Computed values

amorphous In-Ga-Zn-O (In:Ga:Zn = 2:3:1), O atom (bonded to 1 In and 2 Ga; 3.87 Å from the defect) at interstitial H (charge -1; as H on metal; nearest metals In at 1.9 Å, In at 1.9 Å, In at 2.8 Å, Ga at 3.0 Å and Ga at 3.1 Å)
functional: r2SCAN meta-GGA
remark: such values missed their lab check; a learned potential made the glass; usually not the lowest form at this charge; includes a lasting rearrangement of the glass; the sign means little, as η is near 1
C_Q(¹⁷O): 2.95 MHz
EFG tensor asymmetry: 0.90

hydrogenated amorphous silicon carbonitride (SiCN:H) with 21% H (modelled as Si46N32C26H28), reaction Si-H + HBr → Si-Br + H2 of one molecule with one Si-H bond, at one 1.5 Å bond picked as typical, with the attacked Si bonded to H at 1.50, C at 1.78, C at 1.82 and C at 1.97 Å, and the leaving H to 1 Si
functional: r2SCAN+rVV10
remark: not checked against measurements; the glass is a bond-switching model; this glass's gap and easiest reactions may be those of defects
energy of the pre-reaction complex relative to the gas-phase molecule and the bare glass: -0.53 eV

amorphous HfO₂/amorphous InGaZnO₄ heterostructure, Hf atom (bonded to 6 O at 2.03 to 2.22 Å; bonded to the added O; 0.6 Å into the amorphous HfO2 from the interface) at interstitial O (charge -2; 1.1 Å into the amorphous InGaZnO4 from the interface) in a stack
functional: r2SCAN ΔSCF on HSE06 geometries
remark: atoms' shifts narrowly missed their lab check; one small model of the interface; includes a wider rearrangement of the stack; atoms move off their sites; the frozen core made Hf's shifts 21% too large in test molecules
Hf 4f binding energy shift with respect to the same atom without the defect: -1.00 eV

reaction Al(hfac)* → Al* + hfac* on Rh(100), hfac: hexafluoroacetylacetonate
functional: harmonic transition-state theory on RPBE//rev-vdW-DF2
remark: a lower path, on which other bonds change too, may exist
200 °C forward rate constant, log10(k/s⁻¹): -0.4
300 °C forward rate constant, log10(k/s⁻¹): 2.0
400 °C forward rate constant, log10(k/s⁻¹): 3.7
log10 kb (s⁻¹ per site, unit coverages) at 300 °C: 4.7

indium monophosphide, vacancy-hydrogen pair (V_{P}–Hᵢ), charge +1, spin 1/2, about Cs symmetry, nucleus: P with 4 In at 2.55 to 2.60 Å, 2.6 Å from the atom with the most spin
functional: DD-PBE0 on HSE06 geometries
remark: this charge is never the stable one; the isotropic part lacks core polarization
A_iso(³¹P): 92.4 MHz
axial hyperfine parameter b of phosphorus-31 (with A∥ = a + 2b): 13.4 MHz

reaction Co(EtCp)2* → Co(cyclo[C(CHCH3)CHCHCHCH])(EtCp)* + H* on Si-terminated CoSi2(111) precovered with 4.0 CH3 per nm², periodic surface cell of 1.49 square nanometres
functional: rev-vdW-DF2
C–H distance in the transition state, breaking bond: 1.76 Å
imaginary frequency of the transition state (magnitude, rigid slab): 654 cm^-1
net charge on the adsorbate at the saddle point (Bader partitioning): 0.12 e
zero-point energy correction to the forward activation energy: -0.22 eV

SiO₂/4H-SiC(112̄0), C atom (bonded to 1 C at 1.57 Å and 3 Si at 1.93 to 1.95 Å; 1.7 Å from the defect's centre; 3.9 Å into the 4H-SiC from the interface) at a Si vacancy (charge +1; spin moment 1 μB; 5.3 Å into the 4H-SiC from the interface) in a stack
functional: HSE06 ΔSCF
remark: atoms' shifts narrowly missed their lab check; one small model of the interface; the mean of any spin-split line; atoms move off their sites
C 1s core-level shift (CLS) referenced to the average binding energy inside the 4H-SiC with the defect absent: 1.24 eV

TiSi2 [Cmcm], Be migration by the vacancy mechanism, on Si's site, paired with a vacancy of Si, axes a < c < b
functional: PBEsol on r2SCAN geometries
remark: not checked against measurements; activation energies built on it missed their lab check
migration barrier within the (010) plane: 0.96 eV
upper bound on the 3D migration barrier: 1.73 eV
highest transition-state energy among the impurity hops, referenced to the ground-state impurity–vacancy complex: 0.96 eV

Si₄O₅N₂ on Si(001), Si dangling bond (backed by three Si, a centre of the Pb family) near the interface, 0.9 Å into the Si from interface 1, total charge 0, reaction: Si• + HF → Si-F + H
functional: r2SCAN meta-GGA
remark: one path at one site in one model; not checked against measurements
reaction energy referenced to isolated reactants, with the products fully separated: 0.72 eV

SiCl₂SiCl₃–Cl bond-breaking step Si₂Cl₆* → SiCl₂SiCl₃* + Cl* on Si-terminated TaSi₂(101̄2) with 6.5 CH₃O nm⁻² preadsorbed, periodic surface cell of 1.53 square nanometres
functional: r2SCAN+rVV10//rev-vdW-DF2
remark: the same calculation in rev-vdW-DF2 missed its lab check on clean surfaces' barriers; the surface itself rearranges; the barrier may be too low, as DFT didn't follow the whole path
reaction barrier measured from the adsorbed reactant: 1.48 eV
transition-state level on the energy profile, with the gas-phase reactant as zero: 1.07 eV

hydroxyl-covered hexagonal La₂O₃(0001) bearing 10.0 OH groups per square nanometer, surface O atom (bonded to H and La, and to Al of the adsorbate; 0.2 Å above the adsorbate-free surface's top heavy atom) beside the adsorbed product of the step O-H* + O-AlMe2* → (O)2AlMe* + CH4 (earlier: AlMe3 monomer binds at O-H and loses Me as CH4), coverage 0.83 × 10¹⁴ cm⁻²
functional: r2SCAN on r2SCAN+rVV10 geometries
remark: one of several forms of this termination; the surface is metastable, as it has a lower form; the product may have lower forms; a little less sure, as it converged slowly
final-state Bader charge of O, including the core-hole charge: -0.87 e

selenium-substituted monoclinic Hf₀.₅Zr₀.₅O₂, space group P21/c, with Se on 6.25% of anion sites, stress-free, Hf₁₆Zr₁₆O₆₀Se₄ SQS supercell, one configuration
functional: r2SCAN+rVV10
density: 8.125 g/cm³
effective polar phonon wavenumber: 315 cm^-1

Ga-Zn-O in the amorphous phase (Ga:Zn at. ratio 1:5), O atom (neighbours Ga at 1.91 Å (which has 3 O), Zn at 2.00 Å (4 O), Zn at 2.00 Å (4 O), Zn at 2.17 Å (4 O); 2.48 Å from the defect) at an O vacancy (charge 0; the missing O was bonded to 1 Ga and 3 Zn; nearest metals Ga at 1.4 Å, Zn at 1.7 Å, Zn at 2.0 Å, Zn at 2.3 Å and Zn at 3.4 Å), broadening of 1 eV, energy axis shifted so the ZnO peak matches experiment
functional: r2SCAN with half a core hole
remark: not checked against measurements; a learned potential made the glass
O K-edge σ_abs at peak 1 of 2: 1.24 Mb
peak absorption cross section at the oxygen K edge (2nd peak out of 2): 0.86 Mb

wet-etch step in which F⁻(aq) cleaves the Si-Si bond of SiF₃-Si(SiH₃)₂GeH₃ (cluster model of SiGe), 3 extra explicit H2O, [etchant] = 1 M, associative pathway
functional: r2SCAN-D4/SMD//B3LYP-D4
remark: this method missed its lab check; no saddle was found, so a constrained structure stands in for it
free energy of the Si–F bond-forming transition state TS1 relative to the isolated reactants at 25 °C: 27.8 kJ/mol

bare GaN(10-10), ordered monolayer of the phosphonic acid C11H25O4P (R-PO(OH)2 → RPO3H* + H*, R = 11-hydroxyundecyl, H* on a surface anion), 2.43 molecules per nm², 2 per cell
functional: BEEF-vdW on rev-vdW-DF2 geometries
remark: this kind of calculation missed its lab check; such changes were mostly too negative; protons moved, so the layer isn't quite the equation's product
work function shift ΔΦ on coating (vacuum-level step, excluding band bending): 1.93 eV

MoO₂Br₂* → MoO₂Br* + Br* on O-precovered, Si-terminated Mo₃Si(110) (11.8 O/nm²), periodic surface cell of 1.35 square nanometres
functional: rev-vdW-DF2
remark: the layer has a lower arrangement that the search missed; the saddle has no imaginary mode on a rigid slab; the surface itself rearranges; the layer rearranges into a higher form than its reference, and a lower one may exist
Mo–Br distance in the transition state, breaking bond: 2.89 Å
net charge on the adsorbate at the saddle point (Bader partitioning): -1.97 e
zero-point energy correction to the forward activation energy: -0.01 eV

an N vacancy near the interface of SiO2 on the polar faces of Al0.25Ga0.75N, 5.9 Å into the Al0.25Ga0.75N from interface 2, the N face, (000-1), of Al0.25Ga0.75N against SiO2, at a site bonded to 2 Al + 2 Ga
functional: HSE06 hybrid DFT
remark: one site in one model; this method missed its lab check
defect level above the Al₀.₂₅Ga₀.₇₅N VBM for a change of charge from +1 to 0 with atoms frozen in the initial-state geometry: 4.05 eV
structural relaxation energy after vertical charging, q = +1 to q = 0: 0.78 eV
defect level above the Al₀.₂₅Ga₀.₇₅N VBM for a change of charge from 0 to +1 with atoms frozen in the initial-state geometry: 2.42 eV
structural relaxation energy after vertical charging, q = 0 to q = +1: 0.86 eV
mass-weighted distortion ΔQ (+1/0): 3.2 amu^½ Å

polar o-phase ZrO₂ (Pca21, No. 29) with S at an anion-site fraction of 3.12%, σ = 0, Zr₃₂O₆₂S₂ supercell
functional: HSE06 on r2SCAN+rVV10 geometries
remark: not checked against measurements
theoretical band gap Eg (counting any defect levels): 3.70 eV

argutite (germanium(IV) oxide), technetium at the germanium position (Tc_{Ge}), charge +1, spin 1, about C2h symmetry, nucleus: O with 2 Ge at 1.88 to 1.92 Å and 1 Tc at 1.94 Å, 1.94 Å from the atom with the most spin, mean of 2 alike
functional: HSE06 hybrid DFT
remark: the ground state is unsure
smallest-magnitude principal value of the ¹⁷O hyperfine tensor: 1.08 MHz
¹⁷O principal hyperfine coupling constant (middle by magnitude): 5.95 MHz
largest-magnitude principal value of the ¹⁷O hyperfine tensor: -13.3 MHz
core-polarisation term of the isotropic ¹⁷O HFCC: 5.19 MHz

Ga-Zn-O in the amorphous phase (Ga:Zn at. ratio 1:1), Ga atom (bonded to 5 O at 1.89 to 2.10 Å), pristine, quenched model 4
functional: r2SCAN with semicore states
remark: such values missed their lab check; a learned potential made the glass
⁷¹Ga quadrupole coupling constant (C_Q): -22.1 MHz

4H-carborundum [P6₃mc], carbon-fluorine pair (C_{Si}–Fᵢ), hexagonal Si site, spin moment 0 μB in charge state +1 and 1 μB in charge state 0
functional: HSE06 + one-dimensional multiphonon theory
remark: one charge is never the lowest (negative U); other routes probably dominate; such values missed their lab check badly, and real capture can be far faster
electron capture cross section by direct multiphonon emission at 300 K for the defect in charge state +1: 1.7e-15 cm²
electron capture cross section by direct multiphonon emission at 150 K for the defect in charge state +1: 2e-15 cm²
electron capture cross section by direct multiphonon emission at 450 K for the defect in charge state +1: 1.9e-15 cm²
nonradiative electron capture coefficient at 300 K, direct multiphonon emission, for a center initially in charge state +1: 3.3e-08 cm³/s
Ea of the electron capture cross section around 300 K, defect initially in charge state +1: 0.00 eV
σp (direct multiphonon, 300 K, q = 0): 6e-20 cm²

Al₂SiO₅ in non-crystalline form, reaction Al-O + H2 → Al-H + H-O of one molecule with one Al-O bond, for one representative 1.74 Å Al–O bond, attacked Al coordinated by 4 O, leaving O by 3 Al, at 100° and 129° to the breaking bond
functional: r2SCAN+rVV10
remark: a learned potential made the glass; other bonds change too; the attacked bond doesn't fully break; a higher saddle may lie on the way
ZPE correction to the TS energy (relative to the gas-phase molecule and the empty glass): 0.18 eV

hydroxylated (1̄11)-oriented monoclinic HfO₂ surface with 2.3 × 10¹⁴ terminal and 2.3 × 10¹⁴ bridging OH per cm², band of the C-C stretch of CH3 bonded to C (2 modes per cell) at the reacting site after the step O-H* + AlEt3 → O-AlEt2* + C2H6, slab model with a cell area of 1.3 nm²
functional: DFT (PBEsol)
remark: not checked against measurements; the product may have lower forms
IIR per cell (E ⊥ surface): 1.1 km/mol

gas-phase reaction Rh(iPr-amd)(CO)2 + NH3 → Rh(NH2)(CO)2 + HiPr-amd, iPr-amd: N,N'-diisopropylacetamidinato
functional: PBE0-D3(BJ)
remark: not checked against measurements
reaction entropy at a temperature of 298 K and a pressure of 1 bar: 56 J/(mol K)

gas-phase ion-pair formation e⁻ + AlCl2(hmds) → AlCl2⁻ + hmds⁺ (rearranged) + e⁻, hmds: bis(trimethylsilyl)amido
functional: PBE0-D3(BJ)//ωB97X-D3(BJ)
remark: not checked against measurements
reaction threshold energy from thermochemistry at 0 K: 8.09 eV

SiOₓ glass (x = 1.75, simulated as Si₄₀O₇₀), reaction Si-O + HBr → Si-Br + H-O of one molecule with one Si-O bond, attack on Si bonded to 4 O, cleaving one 1.64 Å bond to O that bridges 2 Si at 128°, site chosen for low product energy
functional: r2SCAN+rVV10
remark: barely checked against measurements; the glass is a bond-switching model; other bonds change too; probably about 0.2 eV too low, to judge by coupled cluster on molecules; a higher saddle may lie on the way
ETS (vs. free gas + empty glass): 2.50 eV
activation energy Ea from the lowest-energy pre-reaction state at the bond: 2.64 eV

the gas-phase silylation NiCl2 + SiHCl3 → Ni(SiCl3)Cl + HCl
functional: r2SCAN-D4//ωB97X-D3(BJ)
remark: not checked against measurements; an atom bridges the metal and another atom in the product
298 K reaction enthalpy: 78.3 kJ/mol

the reaction Ni(CH2CHCH2)(Cp)* + H* → Ni(CH2CHCH2)* + CpH* on Si-terminated NiSi2(111) precovered with 5.2 H per nm², 1.15 nm² cell
functional: harmonic transition-state theory on RPBE//rev-vdW-DF2
remark: the barrier may be too high, as the path starts above the reactants' lowest state; the barrier may be too low, as DFT didn't follow the whole path; a lower path may have been missed; DFT didn't follow the whole path; may be too fast, as any rise to the separated fragments isn't counted
log10 of the forward rate constant in s⁻¹ at 200 °C, per site at unit coverages: -0.4
log10 of the forward rate constant in s⁻¹ at 300 °C, per site at unit coverages: 2.0
log10 of the forward rate constant in s⁻¹ at 400 °C, per site at unit coverages: 3.8

reaction ZrCpCl2* + Al(CH3)2Cl2* → Zr(CH3)CpCl2* + Al(CH3)Cl2* on Al-terminated D023-ZrAl3(110)
functional: r2SCAN+rVV10//rev-vdW-DF2
remark: this method puts whole depositions too far uphill
ΔE_rxn (species adsorbed separately): 0.00 eV

clean TiO₂ anatase (101), ordered monolayer of the carboxylic acid C13H23F3O2 (R-COOH → RCOO* + H*, R = 12,12,12-trifluorododecyl, H* on a surface anion), 2.58 molecules per square nanometre, with 1 in the computational cell
functional: rev-vdW-DF2
remark: this kind of calculation missed its lab check; such changes were mostly too negative
work function shift ΔΦ on coating (vacuum-level step, excluding band bending): -0.90 eV

N substituting for O near the a-Al₂O₃/a-InGaZnO₄ interface, 0.6 Å from interface 2 in a-InGaZnO₄, coordinated by 1 Al, 1 Ga and 1 In
functional: HSE06 hybrid DFT
remark: one site in one model; its depth differs with its charge; this method missed its lab check
isotropic 14N hyperfine parameter at the most spin-polarized atom in charge state +4: 38.3 MHz

clean (111) surface of Cu, reaction F* + SiF3* → SiF4 (ligand's removal by a reducing agent's fragment; following SiF4 → SiF3* + F*; the grafted Si is bonded to two Cu of the surface), 0.88 nm² simulation cell
functional: r2SCAN+rVV10
zero-point energy correction to the activation energy: -0.01 eV
ΔZPE of reaction (to separated products): 0.04 eV